Simulation summary

Ni3Si in Pm-3m / PBE+D3 / cell length a: 3.465 Å; vs experiment: a = 3.506 Å (β1, AuCu3 type)
tetragonal dimolybdenum nitride / vdW-DF3-opt2 / bulk modulus K: 312 GPa; vs experiment: Mo2N (phase not stated): bulk modulus = 301 GPa